{"compound": "Y6CoCu5", "space_group": "C2/m, monoclinic", "system": "Ni substituting for Cu (Ni_Cu) (site 2 of 3), 1 in 10", "method": "PET-OMat-S (machine-learned potential)", "substitution energy [eV]": -0.27}
{"compound": "NiAu5Cu6", "space_group": "Cmmm, orthorhombic", "system": "(010) surface, 5.8 Å film", "method": "hybrid DFT (HSE06)", "calculated energy gap [eV]": 0.00}
{"compound": "Pb2Sn4Se5Te", "space_group": "P3m1", "system": "Sb substituting for Sn (site 2 of 4), 1 in 12", "method": "DFT (r2SCAN)", "a-axis length [angstrom]": 4.283, "c lattice constant [angstrom]": 22.00, "avg. dopant–NN distance (6 neighbors) [angstrom]": 2.973, "relative change in volume per atom [%]": -0.393}
{"compound": "RuIn2BiO8", "space_group": "Cmmm, orthorhombic", "system": "neutral O monovacancy (V_O) (next to 1 Bi, 1 In and 1 Ru), 24-atom cell, from the pure elements", "method": "DFT-PBEsol", "remark": "doubtful", "E_f [eV]": 2.14}
{"compound": "InAlAsSb", "space_group": "P3m1, trigonal", "method": "PBE0", "calculated energy gap [eV]": 1.32}
{"compound": "LaPdIn2", "space_group": "Cmcm", "system": "(001) surface, 11.2 Å film", "method": "DFT (r2SCAN)", "DOS within ~0.2 eV of EF [states/eV per atom]": 0.599}
{"compound": "PbSn4STe4", "space_group": "I4/mmm, tetragonal", "method": "DFT-PBEsol", "E_form [eV atom⁻¹]": -0.32}
{"compound": "AgGaSTe", "space_group": "Cc, monoclinic", "system": "In substituting for Ga (In_Ga), 1 in 8", "method": "DFT (r2SCAN)", "substitution energy [eV]": 0.06}